* Si site in FER silica zeolite containing 4 Ge: PBE-D4 binding energy of CH₃CN 72.4 kJ/mol, volumetric mass density 2.13 g/cm3, diameter of the largest free sphere (Df) 3.7 Å